Calculated properties

triclinic SnZrVWS8 (space group #2); GGA-PBEsol; elastic Debye temperature: 288.8 K
orthorhombic VCa3O4 (space group #65); PET-OMat-S (machine-learned potential) (remark: not the ground state); elastic Debye temperature: 645.3 K
TaWAu8 (space group Cmmm); GGA-PBEsol; elastic Debye temperature: 210.1 K
tetragonal Sc2CuLiTe4 (space group #121); GGA-PBEsol; elastic Debye temperature: 124.4 K
monoclinic Ca5Sr3N4Se (space group #8); PET-OMat-S (machine-learned potential); elastic Debye temperature: 272.3 K
trigonal GaSrSb (space group #156); BEEF-vdW; elastic Debye temperature: 190.6 K
Ba3S2Se (space group P-3m1); LDA; elastic Debye temperature: 244.6 K
Rh3Ni (space group P-6m2); GGA-PBEsol (remark: not the ground state; doubtful); elastic Debye temperature: 425.5 K
Ga4PNSb2 (space group Amm2); PET-OMat-S (machine-learned potential); elastic Debye temperature: 260.1 K
orthorhombic Al3BP3Sb (space group #38); PET-MAD-S 1.6 (machine-learned potential); elastic Debye temperature: 492.7 K
rhombohedral La4Ba3O9 (space group #155); GGA-PBEsol; elastic Debye temperature: 286.5 K
orthorhombic AlPtTa (space group #74); GGA-PBEsol; elastic Debye temperature: 397.7 K